DFT results

formula; symmetry; system; method; remark; γ_surf [J/m²]
S2 Te2 Y3(0 0 1) surface; C2/m; thickness t = 14.4 Å; r2SCAN meta-GGA; -; 0.39
Mn₃Ga₄ intermetallic; R3̄m; (101̄1) surface, thickness t = 3.5 Å; r2SCAN+rVV10; doubtful: it includes the strain energy of another functional's geometry; 1.36
magnesium zirconium oxide (MgZrO₃); R3̄; (101̄1) surface, thickness t = 8.8 Å; rigid-ion Morse (force field); -; 2.10
ZnO; I4/m; (110) surface, 17.4 Å film; HSEsol; doubtful: it includes the strain energy of another functional's geometry; 0.55